Simulation summary

Q: What does optB88-vdW give for a sheet of 1T-tantalum disulfide (1 layer)?
A: The calculated energy band gap is 0.00 eV.